First-principles data

monoclinic HfO2 [P21/c], Sn on Hf's site next to interstitial Li, charge 0, spin 1/2, about C1 symmetry, nucleus: O with 3 Hf at 2.15 to 2.23 Å and 1 Sn at 2.17 Å, 2.17 Å from the atom with the most spin | r²SCAN on HSE06 geometries (remark: this charge is never the stable one; in a test radical the isotropic part was over 25% off the all-electron value) | ¹⁷O hyperfine coupling (A_xx + A_yy + A_zz)/3: -58.9 MHz | anisotropic ¹⁷O hyperfine coupling constant b (A∥ = a + 2b): -9.98 MHz
amorphous SiO2 with 2.1 OSiMe3 and 2.1 OH groups per nm², one impact of a neutral 25 eV Ar atom, incident along the normal, aimed at a point 0.1 Å from the highest Si atom, on a line that passes 1.55 Å from H 1.8 Å above the top and 1.67 Å from H 1.9 Å above the top, slab at 0 K, depths below the host's highest atom, negative above it | r²SCAN molecular dynamics (remark: one trajectory, not a mean; a learned potential made the glass) | projectile depth position (t = 49.1 fs): -1.43 Å | projectile depth position (t = 72.6 fs): -1.97 Å | projectile depth position (t = 94.1 fs): -2.50 Å | projectile depth position (t = 115.6 fs): -3.04 Å
diffusion of the Ti self-interstitial along the Σ3 (111)[1-10] symmetric tilt grain boundary in rock-salt TiN | DFT (r2SCAN) (remark: not checked against measurements) | ΔE_m ([1-10]): 0.99 eV | ΔE_m ([11-2]): 0.99 eV | excess migration barrier over bulk for the easiest direction: 0.83 eV | migration barrier in the easiest direction minus the bulk's, plus the segregation energy: -0.83 eV
a free-standing (011) film of 8 cation layers cut from polar orthorhombic (Pca21) Hf0.5Zr0.5O2, polar axis c, Hf and Zr in alternate planes, with 2 × (F⁻ added on the positive face and O replaced by F on the negative face) per 37 Å² cell | r²SCAN+rVV10 (remark: not checked against measurements; it may have no barrier to the lower form; only metastable) | average M–F_2c bond length on the positive polar face: 2.21 Å | average Bader charge on F atoms bonded to 2 cations at the positively polarized surface: -0.78 e | average M–O_3c bond length on the positive polar face: 2.11 Å | average Bader charge on O atoms bonded to 3 cations at the positively polarized surface: -1.29 e
a shorted capacitor of wurtzite Zn0.67Mg0.33O (0001) between Mo(110) electrodes, 8 cation planes thick, ordered alloy with zigzag chains of the rarer cation, bcc Mo strained to fit the film, single domain | LDA on r²SCAN+rVV10 geometries (remark: not checked against measurements; the electrode is strained by up to 5.3%; an interface reacted; carriers spilled into the film in r2SCAN+rVV10, so barriers and fields reflect a pinned band edge, not the interface) | electric field across the film thickness (negative when opposing the polarisation): 2.8 MV/cm
a single In adatom on Rh(111), unreacted with the surface | r²SCAN+rVV10 (remark: this method missed its lab check; the slab's magnetism may be an artefact) | adatom binding energy E_b, free-atom reference (positive = bound): 3.73 eV
SiHI2/Mo3Si(110) (Si termination, PF3 precoverage 3.7 nm⁻²), 1.35 nm² cell | optB88-vdW//rev-vdW-DF2 (remark: the same calculation in rev-vdW-DF2 missed its lab check on clean surfaces; the layer rearranges into a higher form than its reference, and a lower one may exist; an adsorbed state may be short-lived) | energy of formation from HI(g), SiH4(g) and H2(g): -2.58 eV | adsorption energy relative to that on the clean surface (positive = destabilized): 0.74 eV
elementary step (CH3)3CNH2* + O* ⟶ CH3C(CH2)(CH3)NH2* + OH* on O-precovered Mo(110) at 10.7 O per nm², 1.12 nm² cell | rev-vdW-DF2 (remark: the layer has a lower arrangement that the search missed; the layer rearranges into a higher form than its reference, and a lower one may exist) | r(C···H) of the scissile bond in the transition structure: 1.48 Å | TS H···O distance (bond formation): 1.19 Å | magnitude of the TS imaginary frequency with the slab atoms held fixed: 1226 cm⁻¹ | transition-state net Bader charge of the adsorbate: -0.78 e | ZPE correction to the forward barrier: -0.16 eV
tetragonal PbZr0.5Ti0.5O3(001) thin film (space group P4mm) with chromium (001) top and bottom electrodes shorted together, 17 cation planes thick, ending in (Zr,Ti)O2, ordered alloy, bcc Cr strained to fit the film, abrupt single-domain model | r²SCAN+rVV10 (remark: not checked against measurements; carriers spilled into the film in r2SCAN+rVV10, so barriers and fields reflect a pinned band edge, not the interface) | ratio of the out-of-plane polarization in the middle of the film to that of the bulk: 95 %
diamond-cubic Ge [Fd-3m], interstitial Mn, at the measured lattice, charge +2, spin 5/2, about Td symmetry, nucleus: Ge with 4 Ge at 2.44 to 2.45 Å, 5.02 Å from the atom with the most spin, mean of 4 alike | DD-PBE0 on HSE06 geometries (remark: the isotropic part lacks core polarization) | isotropic ⁷³Ge hyperfine constant: -1.04 MHz | b(⁷³Ge) (hyperfine tensor with A∥ = a + 2b): -0.27 MHz
Al(CH3)F2* dissociation to AlF2* + CH3* on Ni2Al3(10-11)-Al | optB88-vdW//rev-vdW-DF2 (remark: the same calculation in rev-vdW-DF2 missed its lab check) | forward barrier E_a,fwd, referenced to the adsorbed reactant: 0.92 eV | apparent activation energy relative to the gas-phase reactant: -1.51 eV
TaN [P-62m], Mn diffusing by the vacancy mechanism, on Ta's site, paired with a vacancy of Ta, rich limits set by the pure elements or spontaneous vacancies, ignoring other compounds | RPBE on r²SCAN geometries (remark: the same calculation in r2SCAN missed its lab check; may not be converged with the cell's size; diffusion in real samples may be far faster) | activation energy for diffusion including vacancy formation in the tantalum-rich limit: 6.34 eV | activation energy for diffusion including vacancy formation in the nitrogen-rich limit: 4.37 eV
Si-I, defect pair of Se at a substitutional site and Bi at a substitutional site, charge 0, spin 1/2, about C3v symmetry, nucleus: Si with 4 Si at 2.36 Å, 3.66 Å from the atom with the most spin, mean of 6 alike | PBEsol on HSE06 geometries (remark: probably depends on the cell's size; the isotropic part lacks core polarization) | ²⁹Si isotropic hf coupling (A_xx + A_yy + A_zz)/3: -11.9 MHz | anisotropic ²⁹Si hyperfine constant b (A∥ = a + 2b): -0.55 MHz
beryllium- and germanium-codoped wurtzite GaN, with 25% and 25% of cation sites occupied, respectively, stress-free, one quasi-random Ga24Be12Ge12N48 cell | r²SCAN+rVV10 | effective coordination of N atoms: 3.9 | mean bond length of nitrogen atoms: 1.877 Å
β-Ga2O3, defect pair of Li incorporated on the Ga sublattice and Hf incorporated on the Ga sublattice, in its lowest form at each charge | DD-r²SCAN (remark: not checked against measurements) | acceptor level (0/-1) above E_v: 1.95 eV | dε(0/-1)/dP, referenced to the VBM: -2 meV/GPa | pressure derivative of the (0/-1) level depth below the conduction-band minimum: 47 meV/GPa
Ir(111)-(2×2) with 0.25 ML of O in fcc sites, C atom (in C5H4N; bonded to H and 2 C; one of 3 alike) of reacted pyridine (split into C5H4N (on Ir and O) and H (on Ir)), coverage 0.98 per nm² | PBEsol ΔSCF on r²SCAN+rVV10 geometries (remark: not checked against measurements; other products may be lower) | core-level C 1s binding-energy shift (relative to C bonded to H and 2 C in gaseous pyridine, a mean over 3 such atoms, after adding the adsorbate-free surface's work function): -1.17 eV
amorphous In-Zn oxide (In:Zn = 2:1), O atom (of a hydroxyl; neighbours Zn at 1.96 Å (which has 4 O), In at 2.30 Å (6 O), In at 2.30 Å (5 O); H at 0.975 Å; 0.98 Å from the defect) at interstitial H (charge +1; as a hydroxyl; nearest metals In at 2.6 Å, Zn at 2.6 Å, In at 2.7 Å, In at 2.7 Å and In at 3.0 Å) | r²SCAN with half a core hole (remark: such values missed their lab check; a learned potential made the glass; includes a lasting rearrangement of the glass) | chemical shift of the O K absorption edge onset vs. the same atom with the defect absent: 2.04 eV | ΔE_centroid (O K-edge XAS, relative to the same atom without the defect): 1.73 eV
isolated Ru atom on Pt(111) precovered with 1/4 monolayer of Cl | r²SCAN+rVV10 (remark: this method missed its lab check on metal adatoms; the adatom is metastable, as it's lower once it enters or rearranges the surface; functionals disagree on its spin; the slab's magnetism may be an artefact; the clean slab's structure differs between functionals; the added element's arrangement is assumed) | adatom binding energy relative to the free atom (negative = bound): -6.112 eV
alpha-Al2O3 [R-3c], C on O's site next to Ga on Al's site, charge 0, spin 1, about C1 symmetry, nucleus: O with 4 Al at 1.86 to 2.06 Å, 2.6 Å from the atom with the most spin | hybrid DFT (HSE06) | ¹⁷O hyperfine coupling (A_xx + A_yy + A_zz)/3: -16.0 MHz | anisotropic ¹⁷O hyperfine coupling constant b (A∥ = a + 2b): -5.26 MHz | ¹⁷O quadrupole coupling constant: 2.51 MHz | asymmetry parameter η: 0.28 | Voronoi spin population of the atom: 0.062 electrons | net s-electron spin within the atom's projector augmented-wave sphere: 0.004 electrons
Ru(0001) covered by a quarter monolayer of hcp-hollow O in a (2×2) structure, band of the C-H stretch of CH3 bonded to Al and Ru (the lower in wavenumber of 2 such; one mode per cell) at the reacting site after the step AlMe3 → AlMe2* + Me*, 1.0 nm² cell | r²SCAN+rVV10 (remark: not checked against measurements; the product may have lower forms) | infrared band strength per cell for out-of-plane polarisation: 1.1 km/mol
fully OH-capped 4H-SiC(0001) surface, one OH per topmost Si, ordered monolayer of the aminosilane C10H16F9NSi (O-H* + R-SiMe2(NMe2) → O-SiMe2R* + HNMe2, R = 1H,1H,2H,2H-perfluorohexyl), 2.44 molecules per nm², 1 per cell | r²SCAN+rVV10 on rev-vdW-DF2 geometries (remark: not checked against measurements; on the hexagonally stacked one of this polytype's two terraces) | monolayer formation energy per molecule from the uncoated substrate and the vapor (negative values favorable): -0.64 eV
CuAu-I ordered InGaAs2 [P-4m2], Sn on In's site next to a vacancy of In, In and Ga in alternate (001) planes (the real alloy is mostly random), charge -2, atom: As with 2 Ga at 2.45 Å and 1 In at 2.61 Å, 2.2 Å from the defect | DFT (r2SCAN) | As Bader charge q (ground state): -0.54 e | defect-induced change in the Bader charge on arsenic: 0.15 e
reaction TiCpCl3* → TiCpCl2* + Cl* on Si-terminated C54-TiSi2(111) precovered with 17.6 Ti per nm², 1.36 nm² cell | r²SCAN+rVV10//rev-vdW-DF2 (remark: the same calculation in rev-vdW-DF2 missed its lab check on clean surfaces' barriers) | apparent activation energy relative to the gas-phase reactant: -4.57 eV
C [Fd-3m], He on an interstitial site at the Shockley partial with a 90° angle between Burgers vector and dislocation line, Burgers vector 1/6⟨112⟩, line along ⟨110⟩, glide plane (111), core structure: glide set, with the double-period reconstruction, one defect per 10.1 Å of line | HSE06 on r²SCAN geometries (remark: the same calculation in r2SCAN missed its lab check in Si) | binding energy to the dislocation (positive = attractive) at a Fermi level 0.01 eV above the VBM: 2.72 eV | binding energy to the dislocation (positive = attractive) at a Fermi level 4.81 eV above the VBM: 2.72 eV